Calculated properties

crystal  symmetry  case  theory  result
Ti6Si2B  P-62m  -  GGA-PBEsol  electron-phonon resistivity at 300 K along the direction of highest conductivity 13.78 μΩ-cm; ratio of the resistivity along the least conductive direction to that along the most conductive 4.88; electron-phonon resistivity at 77 K in the Ziman approximation 2.56 μΩ-cm; temperature coefficient of the phonon-limited resistivity at 300 K 0.410 % per K; Drude relaxation time at 300 K 19.8 fs; DFT-PBEsol intraband plasma frequency 2.90 eV
Sc5Se7  C2/m  -  r²SCAN  electron-phonon resistivity at 300 K along the direction of highest conductivity 46.35 μΩ-cm
Ti3GeO  Cmcm  -  GGA-PBEsol  electron-phonon resistivity at 300 K along the direction of highest conductivity 42.10 μΩ-cm; ratio of the resistivity along the least conductive direction to that along the most conductive 2.19; electron-phonon resistivity at 77 K in the Ziman approximation 4.88 μΩ-cm; temperature coefficient of the phonon-limited resistivity at 300 K 0.409 % per K; Drude relaxation time at 300 K 11.3 fs; DFT-PBEsol intraband plasma frequency 2.88 eV
BaCu6As4  I4/mmm  -  r²SCAN  electron-phonon resistivity at 300 K along the direction of highest conductivity 25.21 μΩ-cm
Ba2NiSi3  P-62m  -  r²SCAN  electron-phonon resistivity at 300 K along the direction of highest conductivity 20.66 μΩ-cm
Nb2CuSi2  P4/mbm  spin-orbit: if heavy  r²SCAN  electron-phonon resistivity at 300 K along the direction of highest conductivity 60.72 μΩ-cm; ratio of the resistivity along the least conductive direction to that along the most conductive 1.38; Ziman resistivity ρe-ph at T = 77 K (r²SCAN plus SOC correction, if any) 13.09 μΩ-cm; d ln ρe-ph/dT at T = 300 K (r2SCAN, SOC-corrected where applicable) 0.361 % per K; r2SCAN Drude scattering time τ of electrons at 300 K, including any SOC correction 4.2 fs; plasma frequency (r2SCAN, with any SOC correction) 3.95 eV
RhPd  R-3m  -  GGA-PBEsol  electron-phonon resistivity at 300 K along the direction of highest conductivity 9.79 μΩ-cm; ratio of the resistivity along the least conductive direction to that along the most conductive 1.17; electron-phonon resistivity at 77 K in the Ziman approximation 1.43 μΩ-cm; temperature coefficient of the phonon-limited resistivity at 300 K 0.366 % per K; Drude relaxation time at 300 K 10.1 fs; DFT-PBEsol intraband plasma frequency 6.86 eV
LiZr2Rh3  P-3m1  -  r²SCAN  electron-phonon resistivity at 300 K along the direction of highest conductivity 10.20 μΩ-cm
NiPd3Si4  P21/m  -  r²SCAN  electron-phonon resistivity at 300 K along the direction of highest conductivity 13.80 μΩ-cm
Y2Rh2Ge  C2/c  -  r²SCAN  electron-phonon resistivity at 300 K along the direction of highest conductivity 59.89 μΩ-cm
La3V2N6  I4/mmm  -  GGA-PBEsol  electron-phonon resistivity at 300 K along the direction of highest conductivity 48.39 μΩ-cm; ratio of the resistivity along the least conductive direction to that along the most conductive 15.82; electron-phonon resistivity at 77 K in the Ziman approximation 5.70 μΩ-cm; temperature coefficient of the phonon-limited resistivity at 300 K 0.445 % per K; Drude relaxation time at 300 K 10.0 fs; DFT-PBEsol intraband plasma frequency 2.64 eV
RuZn5  P-62m  -  r²SCAN  electron-phonon resistivity at 300 K along the direction of highest conductivity 12.11 μΩ-cm; ratio of the resistivity along the least conductive direction to that along the most conductive 1.76; Ziman resistivity ρe-ph at T = 77 K (r²SCAN) 3.26 μΩ-cm; r2SCAN phonon-limited TCR at 300 K 0.349 % per K; τ_Drude (300 K, r2SCAN) 8.9 fs; unscreened plasma frequency ωp from the r²SCAN functional 5.68 eV
Y3Se2S2  C2/m  -  GGA-PBEsol  electron-phonon resistivity at 300 K along the direction of highest conductivity 25.30 μΩ-cm; ratio of the resistivity along the least conductive direction to that along the most conductive 1.86; electron-phonon resistivity at 77 K in the Ziman approximation 5.15 μΩ-cm; temperature coefficient of the phonon-limited resistivity at 300 K 0.367 % per K; Drude relaxation time at 300 K 13.1 fs; DFT-PBEsol intraband plasma frequency 3.31 eV
Sc3ZrO  C2/m  spin-orbit: if heavy  r²SCAN  electron-phonon resistivity at 300 K along the direction of highest conductivity 102.31 μΩ-cm; ratio of the resistivity along the least conductive direction to that along the most conductive 2.08; Ziman resistivity ρe-ph at T = 77 K (r²SCAN plus SOC correction, if any) 21.77 μΩ-cm; d ln ρe-ph/dT at T = 300 K (r2SCAN, SOC-corrected where applicable) 0.369 % per K; r2SCAN Drude scattering time τ of electrons at 300 K, including any SOC correction 7.5 fs; plasma frequency (r2SCAN, with any SOC correction) 2.10 eV
NdCd6  P4/mmm  -  GGA-PBEsol  electron-phonon resistivity at 300 K along the direction of highest conductivity 45.20 μΩ-cm; ratio of the resistivity along the least conductive direction to that along the most conductive 1.12; electron-phonon resistivity at 77 K in the Ziman approximation 11.47 μΩ-cm; temperature coefficient of the phonon-limited resistivity at 300 K 0.338 % per K; Drude relaxation time at 300 K 4.4 fs; DFT-PBEsol intraband plasma frequency 4.77 eV
MgRh6GeAs3  P-6m2  -  GGA-PBEsol  electron-phonon resistivity at 300 K along the direction of highest conductivity 59.01 μΩ-cm; ratio of the resistivity along the least conductive direction to that along the most conductive 1.04; electron-phonon resistivity at 77 K in the Ziman approximation 9.68 μΩ-cm; temperature coefficient of the phonon-limited resistivity at 300 K 0.361 % per K; Drude relaxation time at 300 K 9.6 fs; DFT-PBEsol intraband plasma frequency 2.90 eV
Y3Si2  P4/mbm  -  r²SCAN  electron-phonon resistivity at 300 K along the direction of highest conductivity 87.10 μΩ-cm
RhAs  Pnma  -  GGA-PBEsol  electron-phonon resistivity at 300 K along the direction of highest conductivity 40.64 μΩ-cm; ratio of the resistivity along the least conductive direction to that along the most conductive 2.26; electron-phonon resistivity at 77 K in the Ziman approximation 8.72 μΩ-cm; temperature coefficient of the phonon-limited resistivity at 300 K 0.359 % per K; Drude relaxation time at 300 K 9.5 fs; DFT-PBEsol intraband plasma frequency 3.11 eV
V4SiC3  P63/mmc  -  r²SCAN  electron-phonon resistivity at 300 K along the direction of highest conductivity 56.21 μΩ-cm
niobium indium carbide MAX phase  -  -  r²SCAN  electron-phonon resistivity at 300 K along the direction of highest conductivity 20.02 μΩ-cm
Sc2Mg2Ag  I4/mmm  -  GGA-PBEsol  electron-phonon resistivity at 300 K along the direction of highest conductivity 29.95 μΩ-cm; ratio of the resistivity along the least conductive direction to that along the most conductive 1.33; electron-phonon resistivity at 77 K in the Ziman approximation 6.37 μΩ-cm; temperature coefficient of the phonon-limited resistivity at 300 K 0.351 % per K; Drude relaxation time at 300 K 9.5 fs; DFT-PBEsol intraband plasma frequency 3.98 eV
Zr3GaO  Cmcm  -  r²SCAN  electron-phonon resistivity at 300 K along the direction of highest conductivity 21.83 μΩ-cm
rock-salt NdSe  Fm-3m  -  GGA-PBEsol  electron-phonon resistivity at 300 K along the direction of highest conductivity 24.72 μΩ-cm; ratio of the resistivity along the least conductive direction to that along the most conductive 1.00; electron-phonon resistivity at 77 K in the Ziman approximation 5.21 μΩ-cm; temperature coefficient of the phonon-limited resistivity at 300 K 0.344 % per K; Drude relaxation time at 300 K 4.8 fs; DFT-PBEsol intraband plasma frequency 6.44 eV
TiVC2  R-3m  -  GGA-PBEsol  electron-phonon resistivity at 300 K along the direction of highest conductivity 20.61 μΩ-cm; ratio of the resistivity along the least conductive direction to that along the most conductive 1.12; electron-phonon resistivity at 77 K in the Ziman approximation 1.19 μΩ-cm; temperature coefficient of the phonon-limited resistivity at 300 K 0.487 % per K; Drude relaxation time at 300 K 9.7 fs; DFT-PBEsol intraband plasma frequency 4.76 eV